When an anatase TiO₂/SnO₂ (001) superlattice (alternating 3 and 1 cation planes, zero stress) is calculated with LDA (remark: not checked against measurements), the energy relative to 0.75 anatase TiO2 + 0.25 rutile SnO2 is 133.0 meV per formula unit.